First-principles data

| Compound | Symmetry | System | Theory | Remark | Vacuum work function [eV] |
|---|---|---|---|---|---|
| Co2Cu2Al | I4/mmm | (001) surface, 14.2 Å film | BEEF-vdW | - | 4.70 |
| Ag8Sb | I4/mmm | (100) surface, 8.7 Å film | DFT (PBEsol) | - | 4.32 |
| CaPtAl | No. 129 | (1 0 0) slab, 4.2 Å thin film | r2SCAN meta-GGA | - | 2.71 |
| Ta5W4Pt | P4/mmm | (110) surface, 6.9 Å film | r2SCAN meta-GGA | - | 4.81 |
| MgIr2Zn6 | R-3m | (11-20) surface, 3.6 Å film | DFT (PBEsol) | - | 4.09 |
| LaRuIn4 | Pmma | (001) surface, 7.4 Å film | HSE06 hybrid DFT | - | 3.48 |
| TaW6 | No. 148 | (10-10) slab, 3.4 Å thin film | r²SCAN+D3(BJ) | - | 4.64 |
| IrCo2Al4 | R-3m | (0001) surface, 6.5 Å film | rev-vdW-DF2 | - | 4.53 |
| PtAuAgZn | No. 99 | (1 1 0) slab, 4.1 Å thin film | r2SCAN meta-GGA | - | 4.81 |
| alpha-ruthenium(III) iodide | No. 148 | two-dimensional structure, 1-layer-thick film | TM | - | 5.31 |
| UBN | No. 63 | (1 0 0) slab, 7.1 Å thin film | r²SCAN+SOC | - | 3.36 |
| AuBi2As | - | (11-20)-oriented slab, approximately 10 Å thick, indexed in the ordered unit cell, with Cu on the outermost Au sites | HSE06 hybrid DFT | - | 4.33 |
| BaLa2O2 | No. 139 | (1 0 0) slab, 8.3 Å thin film | AM05 | - | 0.69 |
| Y2ScGe2 | No. 127 | (1 0 0) slab, 14.5 Å thin film | HISS | - | 3.11 |
| TaPt | - | (110) film, about 9 Å thick ({11-22} on the underlying hexagonal axes) | SOGGA | - | 4.45 |
| Sr2Au2Bi | - | (110)-oriented slab, thickness: approx. 14 Å, indexing: ordered cell | r2SCAN meta-GGA | doubtful | 2.53 |